Computed values

formula; space group; case; method; remark; result
Si(111), with one H on each top Si atom; -; etch step (*Si)GeBr3 + H(g) → *Si• + GeHBr3(g) (H• breaking the last Ge-Si back bond, from the Ge side), 1.15 nm² cell; HSE06-D3(BJ)//r²SCAN+rVV10; "this method missed its lab check on barriers; semilocal DFT tends to lower or remove radicals' barriers"; "activation barrier (from the adsorbed state) 0.31 eV; transition-state energy (relative to the separated reactants) 0.29 eV"
diffusion of the Ni self-interstitial along the coincidence interface of NiAl(110) with N-terminated wurtzite AlN(000-1); -; matched at 8:11 surface cells, rotated by 12.4°, AlN strained by 3.7% and -2.7%; r²SCAN; "this method missed its lab check; an idealized interface; a path might leave an antisite behind; may depend on the cell's width"; "migration barrier (along [001]) 2.08 eV; migration barrier in the easiest direction minus the bulk's 1.15 eV; migration barrier in the easiest direction minus the bulk's, plus the segregation energy -2.28 eV"
wurtzite GaN; -; (Fe_Ga + S_N) complex, charge +1, spin 5/2, about C3v symmetry, nucleus: S with 3 Ga at 2.26 Å and 1 Fe at 2.29 Å, part of the defect, 2.29 Å from the atom with the most spin; HSE; the isotropic part lacks core polarization; "isotropic ³³S hyperfine coupling a 11.9 MHz; axial ³³S hyperfine coupling b (A∥ = a + 2b) 2.05 MHz"
H-terminated 4H-SiC(0001) (one H per surface Si atom); -; etch step (*C)3Si• + CH3F(g) → (*C)3SiF + CH3(g) (the dangling bond taking F from CH3F), lateral cell size: 0.98 nm²; transition-state theory on rev-vdW-DF2//r²SCAN+rVV10; "r2SCAN+rVV10 missed its lab check on barriers; a barrierless path may exist; on the hexagonally stacked one of this polytype's two terraces; semilocal DFT tends to lower or remove radicals' barriers"; "log10 of the rate of crossing the barrier in s⁻¹ (from the gas at 1 Torr, per free site, 25 °C) -1.5; log10 of the rate of crossing the barrier in s⁻¹ (from the gas at 1 Torr, per free site, 250 °C) 0.8; log10 of the rate of crossing the barrier in s⁻¹ (from the gas at 1 Torr, per free site, 600 °C) 2.2; log10 of the rate constant of crossing the barrier in s⁻¹ (from the adsorbed state, 25 °C) 5.5"
outward F diffusion at Rh(111); -; the most weakly bound atom of an adsorbed layer of 5.3 F atoms/nm² (3 per cell), with the others left on the surface, from its most stable site 2.15 to 4.3 Å deep to that on the surface; RPBE on rescaled rev-vdW-DF2 geometries; "not checked against measurements; a host atom moved far off its site; metastable, as a structure with a displaced host atom lies lower; a lower route may have been missed"; overall barrier (without zero-point energy) 0.87 eV
S diffusion along the Rh(111)/Ti-terminated TiN(111) coincidence interface; -; near-coincidence 16:13 cell, rotated through 13.9°, TiN layer under -0.4% and -0.4% in-plane strain; GGA-PBEsol; "the same calculation in r2SCAN missed its lab check; an idealized interface"; segregation energy from its most stable site in bulk Rh (negative if bound) -0.85 eV
acid hydrolysis of the Ge-Ge bond of Ge(GeH₃)₃-GeH₃ with H₃O⁺ in aqueous solution (germanium cluster model); -; 3 extra explicit H2O, [etchant] = 1 M, direct route, no adduct; B3LYP-D4/C-PCM; "this method missed its lab check; ωB97M-V's barriers for Ge and SiGe are far above those from measured etch rates"; Gibbs energy rise at 25 °C (between the two points that set ωB97M-V's barrier) 194.7 kJ/mol
atomic I adsorbed on Ir(111) precovered with 2.5 Me-amd per nm²; -; 1.61 nm² cell, Me-amd: N,N'-dimethylacetamidinate; rev-vdW-DF2; -; "net Bader charge on the adsorbate -0.11 e; work function change on adsorption -0.02 eV; highest harmonic wavenumber of the adsorbate 107 cm-1"
amorphous indium-gallium oxide (1:5 In:Ga); -; "O atom (bonded to 1 In and 2 Ga; 3.44 Å from the defect) at interstitial H (charge +1; as a hydroxyl; nearest metals Ga at 2.5 Å, Ga at 2.6 Å, In at 2.8 Å, Ga at 2.8 Å and In at 2.9 Å)"; r²SCAN; "such values missed their lab check; a learned potential made the glass"; "quadrupole coupling C_Q of ¹⁷O 4.60 MHz; field-gradient asymmetry η 0.42"
a Si vacancy near the interface of HfO2/SiO2 on Si0.75Ge0.25(001) strained to Si; -; 1.6 Å into the Si0.75Ge0.25 from interface 4, the lower (001) face of Si0.75Ge0.25 against SiO2, at a site bonded to 4 Si, Fermi level at the VBM of Si0.75Ge0.25, against Si; r²SCAN; "one site in one model; the defect moves or rebonds away from this site; not checked against measurements"; formation energy (charge +2) 4.34 eV
hydroxylated hexagonal La₂O₃(0001) at a coverage of 10.0 OH per nm²; -; band of the O-H stretch of weakly hydrogen-bonded OH bonded to three La (one mode per cell) at the reacting site after the step O-H* + O-HfCl3* → (O)2HfCl2* + HCl (earlier: HfCl4 binds at O-H and loses Cl as HCl), slab model with a cell area of 1.2 nm²; rev-vdW-DF2; "not checked against measurements; one of several forms of this termination; the product may have lower forms"; infrared intensity (per cell, field normal to the surface) 20 km/mol
w-AlN; -; (Zn_Al + Zn_Al) complex, charge -1, spin 1/2, about Cs symmetry, nucleus: Zn with 4 N at 1.97 to 2.10 Å, part of the defect, 2.1 Å from the atom with the most spin; DD-PBE0 on HSE06 geometries; the isotropic part lacks core polarization; "isotropic ⁶⁷Zn hyperfine coupling a -38.8 MHz; axial ⁶⁷Zn hyperfine coupling b (A∥ = a + 2b) 7.58 MHz"
amorphous indium-zinc oxide (1:3 In:Zn); -; "metal with a share of the trapped electrons at an O vacancy holding one H (charge -1; with two electrons trapped on metals)"; r²SCAN; "such values missed their lab check; a learned potential made the glass; most sites may ionize in a larger cell; some sites aren't minima in HSE06; some sites include a lasting rearrangement of the glass; most sites are probably less stable than at charge +1"; "size of the quadrupole coupling C_Q of ⁶⁷Zn (mean over 25 sites where that is Zn) 26.9 MHz; size of the quadrupole coupling C_Q of ⁶⁷Zn (lowest of 25 sites where that is Zn) 11.6 MHz; size of the quadrupole coupling C_Q of ⁶⁷Zn (highest of 25 sites where that is Zn) 44.5 MHz; scatter (1σ) of the size of the quadrupole coupling C_Q of ⁶⁷Zn (over 25 sites where that is Zn) 10.5 MHz; size of the quadrupole coupling C_Q of ⁶⁷Zn (mean over the 7 sites where it's bonded to 2 O) 40.4 MHz; size of the quadrupole coupling C_Q of ⁶⁷Zn (mean over the 3 sites where it's bonded to 2 O and 1 H) 23.0 MHz"
the reaction CoCp(CO)2* → Co(CO)2* + (Cp)* on Co/Si-terminated CoSi(100) precovered with 5.1 I per nm²; -; 1.56 nm² cell; harmonic transition-state theory on optB88-vdW//rev-vdW-DF2; "the same calculation in rev-vdW-DF2 missed its lab check on clean surfaces' barriers; DFT didn't follow the whole path; may be too fast, as any rise to the separated fragments isn't counted"; "log10 of the forward rate constant in s⁻¹ (200 °C) -1.5; log10 of the forward rate constant in s⁻¹ (300 °C) 1.1; log10 of the forward rate constant in s⁻¹ (400 °C) 2.9; log10 of the reaction probability per collision from the gas (300 °C, if the layer doesn't block it) -13.5"
(2×1) O overlayer of 0.5 ML coverage on Mo(110), O in threefold hollows; -; one impact of a neutral 50 eV Ar atom, incident along the normal, on a line that passes 0.97 Å from Mo 0.1 Å below the top and 1.70 Å from Mo at the top, slab at 0 K, at the moment of the greatest force on the projectile; PBEsol on r²SCAN geometries; "not checked against measurements; one trajectory, not a mean"; potential energy (relative to the slab at rest and the projectile far away) 23.14 eV
BN; No. 216; Alᵢ center, defects of charge +1, ignoring scattering from mobile carriers; r²SCAN + T-matrix and Boltzmann transport; "this method missed its lab check on dopants that give free carriers; the defect's scattering is probably a little low"; "lattice thermal conductivity at 300 K (1e17 defects/cm³) 809 W/(m K); lattice thermal conductivity at 300 K (1e18 defects/cm³) 763 W/(m K); lattice thermal conductivity at 300 K (1e19 defects/cm³) 542 W/(m K); lattice thermal conductivity at 300 K (1e20 defects/cm³) 222 W/(m K)"
rhombohedral LaAlO3; R-3c; Hf on Al's site next to Sr on La's site, in its lowest form at each charge; DD-r²SCAN; "rough, as the host's stress is far from linear; the supercell may bias an open shell's anisotropy; not checked against measurements"; "lowest principal value of the elastic dipole (positive if it expands the crystal) (charge +1, Fermi level at the valence band top) 17.9 eV; middle principal value of the elastic dipole (positive if it expands the crystal) (charge +1, Fermi level at the valence band top) 22.1 eV; highest principal value of the elastic dipole (positive if it expands the crystal) (charge +1, Fermi level at the valence band top) 25.5 eV"
Cl-covered Ru(101̄0) (1.1 Cl atoms per nm² on the terrace); -; etch step *RuOCl + *Cl → RuOCl2(g) (the Ru is an adatom, and takes Cl from the terrace), in-plane supercell area: 0.92 nm2; RPBE//r²SCAN+rVV10; "not checked against measurements; its electronic state is in doubt; r2SCAN+rVV10's magnetism here may be an artefact; the open-shell product is less sure"; overall barrier (largest rise from any state to a later one, desorption included) 5.25 eV
gaseous SnF(hmds); -; name: (bis(trimethylsilyl)amido)fluorotin; binary-encounter-Bethe (BEB) theory on G0W0 levels//ωB97X-D3(BJ); this method missed its lab check; peak total electron-impact ionization cross section 33.1 Å²
(101)-oriented alpha-cristobalite SiO₂ with 4.9 Q3 Si-OH surface sites per nm²; -; band of the O-H stretch of OH bonded to Si (one mode per cell) at the reacting site before the step O-SiH2I* + H2O → O-SiH2(OH)* + HI (earlier: SiH2I2 binds at O-H and loses I as HI), slab model with a cell area of 1.6 nm²; rev-vdW-DF2; not checked against measurements; infrared intensity (per cell, field normal to the surface) 33 km/mol
reaction Ni(dmap)2* → Ni(dmap)* + dmap* on Ni/Si-terminated NiSi(111) precovered with 10.4 O per nm²; -; 1.54 nm² cell, dmap: 1-dimethylamino-2-propoxide; rev-vdW-DF2; "this method puts whole depositions too far uphill; the surface itself rearranges; the layer rearranges into a lower form than its reference; an adsorbed state may be short-lived; the layer has a lower arrangement that the search missed; may include a further rebuilding of the surface"; reaction energy (each species adsorbed separately) -3.47 eV
β-Si₃N₄(0001) with NH₂ and NH coverages of 6.0 and 6.0 nm⁻²; -; "band of the C-H stretch of CH2 bonded to two C (the lower in wavenumber of 2 such; one mode per cell) at the reacting site after the step Ru(chd)(CO)3 → Ru(chd)(CO)2* + CO (chd = 1,3-cyclohexadiene), slab model with a cell area of 1.5 nm²"; r²SCAN+rVV10; "such values missed their lab check in r2SCAN+rVV10; the product may have lower forms"; "harmonic wavenumber 2950 cm-1; anharmonic wavenumber (Morse estimate) 2812 cm-1; harmonic wavenumber with D in place of H 2154 cm-1"
TaN; No. 189; bound C–vacancy pair, with the vacancy on the N site,, C coordinated by 5 Ta; r²SCAN; "not checked against measurements; the lowest interstitial has a host atom off its site, which may take a high barrier to reach; in the undisturbed crystal it would dissolve less, bind to vacancies much more strongly and perhaps move faster"; "binding energy of interstitial C to the vacancy (positive if they attract, without zero-point energy) 4.44 eV; binding energy of interstitial C to the vacancy (positive if they attract, with zero-point energy) 4.44 eV"
(0001) surface of LaF₃; -; reaction La* + 3 F* + 2 CF3COOH(g) → La vacancy + LaF(CF3COO)2(g) + 2 HF(g) at a top La atom (originally bonded to 9 F), in-plane supercell area: 1.33 nm2; RPBE//r²SCAN+rVV10; r2SCAN+rVV10 missed its lab check on which materials etch; overall reaction energy per atom removed 2.98 eV
anti-aligned MgBr₂-on-GaSe bilayer in the AbbA CbA registry; -; atomic planes listed from the bottom, A/B/C for anions, layers strained to share one in-plane unit cell; LDA; not checked against measurements; "valence band maximum relative to the vacuum above -5.789 eV; conduction band minimum relative to the vacuum above -3.795 eV"
reaction Cu(hfac)(cod)* → Cu(cod)* + hfac* on Al/Cu-terminated θ-CuAl2(101); -; cod: 1,5-cyclooctadiene, hfac: hexafluoroacetylacetonate; harmonic transition-state theory on r²SCAN+rVV10//rev-vdW-DF2; "the same calculation in rev-vdW-DF2 missed its lab check on barriers; it probably has a faster way to split"; "log10 of the forward rate constant in s⁻¹ (200 °C) 7.8; log10 of the forward rate constant in s⁻¹ (300 °C) 8.8; log10 of the forward rate constant in s⁻¹ (400 °C) 9.5; log10 of the reaction probability per collision from the gas (300 °C) 0.0"
clean (110) surface of InP; -; "surface In atom (bonded to 3 P, and to Cl of the adsorbate; 0.5 Å below the adsorbate-free surface's top heavy atom) beside intact adsorbed SiMe3Cl, coverage = 0.68/nm2"; r²SCAN ΔSCF on r²SCAN+rVV10 geometries; its lab check passed, but had no case like this; "core-level In 3d5/2 binding-energy shift (relative to the substrate's own line) 0.25 eV; initial-state part of the In 3d5/2 shift (relative to the substrate's own line) 0.06 eV; final-state (screening) part of the In 3d5/2 shift (relative to the substrate's own line) 0.19 eV"
interstitial oxygen near the interface between amorphous Al₂O₃ and the underlying amorphous In₃GaZn₂O₈; -; 2.4 Å into amorphous In₃GaZn₂O₈ from interface 1, bonded to 2 Ga + 1 O at charge +2 and to 2 Ga + 1 Zn at charge -2; HISS; "one site in one model; a metastable level in HSE06; not converged with the cell's size; its depth differs with its charge; the same calculation in HSE06 missed its lab check"; transition level above valence band of amorphous In3GaZn2O8 (-1/-2) 1.29 eV
cubic Y₂O₃; -; (Hᵢ + Oᵢ) complex, charge -1, C1 symmetry, local vibrational mode: the highest of 5, mainly a stretch of O-H; r²SCAN; rough, as the stretch pulls hard on its neighbours; "isotope shift of the harmonic wavenumber (D in place of the defect's H) -738.4 cm-1; harmonic H/D wavenumber ratio (D in place of the defect's H) 1.362; isotope shift of the harmonic wavenumber (¹⁸O in place of ¹⁶O at the defect's O) -11.6 cm-1"
Ge(111) with a monolayer of H (one on each outermost Ge atom); -; etch step (*Ge)SiHCl2 + H2O(g) → *GeH + SiHCl2(OH)(g) (H2O breaking the last Si-Ge back bond), lateral cell size: 1.25 nm²; transition-state theory on r²SCAN+rVV10; this method missed its lab check on barriers; "log10 of the rate of crossing the barrier in s⁻¹ (from the gas at 1 Torr, per free site, 25 °C) -16.0; log10 of the rate of crossing the barrier in s⁻¹ (from the gas at 1 Torr, per free site, 250 °C) -8.3; log10 of the rate of crossing the barrier in s⁻¹ (from the gas at 1 Torr, per free site, 600 °C) -4.0; log10 of the rate constant of crossing the barrier in s⁻¹ (from the adsorbed state, 25 °C) -10.1; log10 of the rate constant of crossing the barrier in s⁻¹ (from the adsorbed state, 250 °C) -1.4"
a Ge dangling bond (backed by two Ge and one Si) near the interface of SiO2 on relaxed Si0.25Ge0.75(001); -; 0.5 Å into the Si0.25Ge0.75 from interface 2, total charge 0, reaction: Ge• + NH3 → Ge-NH2 + H; r²SCAN+rVV10; "one path at one site in one model; the bonds that change differ from those named; the released atom ends up bonded, not free; the reactants have a lower arrangement; not checked against measurements"; energy of the initial state relative to the neutral dangling bond alone and NH3 in the gas -0.38 eV
cleavage of the Si-O bond of Si(OH)₂-O by HF with HCl in aqueous solution, ring Si(OH)₂O(SiH₂O)₂ (cluster model of strained SiO₂); -; 1 M pre-complexed etchant, +3 explicit H2O, associative route; r²SCAN-D4/SMD//B3LYP-D4; this method missed its lab check; "Gibbs energy of the reactant complex relative to the separated reactants (25 °C) 15.7 kJ/mol; Gibbs energy of the first transition state relative to the separated reactants (Si-F forms and H transfer, 25 °C) 55.4 kJ/mol; Gibbs energy of the first intermediate relative to the separated reactants (adduct, 25 °C) 36.7 kJ/mol; Gibbs energy of the second intermediate relative to the separated reactants (adduct, 25 °C) 40.4 kJ/mol; Gibbs energy of the product complex relative to the separated reactants (25 °C) -15.2 kJ/mol"